DFT results

- AgPdPtS3 [C2/m, monoclinic]: LDA (remark: doubtful: it includes the strain energy of another functional's geometry) energy of mixing ΔE_mix (reference states: Pd2AgS3 and Pt2AgS3, both in space group P-3m1) -1.870 meV/atom